{"formula": "a single Mo adatom on one layer of pseudomorphic Pd on Cu(100)", "xc": "transition-state theory on PBEsol with r²SCAN+rVV10's prefactor", "remark": "not checked against measurements; the adatom is metastable, as it's lower once it enters or rearranges the surface; the adatom is partly embedded, or the surface buckles under it; probably depends on the cell's size; functionals disagree on its spin; the added element's arrangement is assumed; the prefactor is assumed, and may be tenfold off", "exchange frequency per pathway with a surface atom at 25 °C [s⁻¹]": 16000, "exchange frequency per pathway with a surface atom at 100 °C [s⁻¹]": 770000, "exchange frequency per pathway with a surface atom at 250 °C [s⁻¹]": 6.5e+07, "exchange frequency per pathway with a surface atom at 400 °C [s⁻¹]": 7.6e+08}
{"formula": "single Ru adatom on Ta(110) with 0.25 ML Au substituted into the top layer", "xc": "transition-state theory on PBEsol with r²SCAN+rVV10's prefactor", "remark": "not checked against measurements; the added element's arrangement is assumed; the prefactor is assumed, and may be tenfold off", "exchange frequency per pathway with a surface atom at 25 °C [s⁻¹]": 0.018, "exchange frequency per pathway with a surface atom at 100 °C [s⁻¹]": 12, "exchange frequency per pathway with a surface atom at 250 °C [s⁻¹]": 21000, "exchange frequency per pathway with a surface atom at 400 °C [s⁻¹]": 1.3e+06}
{"formula": "a single Ru adatom on Mo(211)", "xc": "transition-state theory on RPBE with r²SCAN+rVV10's prefactor", "remark": "the same calculation in r2SCAN+rVV10 missed its lab check on barriers; the prefactor is assumed, and may be tenfold off", "exchange frequency per pathway with a surface atom at 25 °C [s⁻¹]": 2.7e-10, "exchange frequency per pathway with a surface atom at 100 °C [s⁻¹]": 7.2e-06, "exchange frequency per pathway with a surface atom at 250 °C [s⁻¹]": 0.78, "exchange frequency per pathway with a surface atom at 400 °C [s⁻¹]": 490}